First-principles data

monoclinic Ca4Pd3Ag2 in #12 | r²SCAN | imaginary dielectric function ε2 (interband only) at 3 eV 6.9 | imaginary dielectric function ε2 (interband only) at 5 eV 4.1
monoclinic C6H4N2O7U in #5 | r2SCAN+rVV10 | average Bader charge of U 3.11 e | average Bader charge of C 0.98 e | average Bader charge of O -1.15 e | average Bader charge of N -1.28 e | average Bader charge of H 0.40 e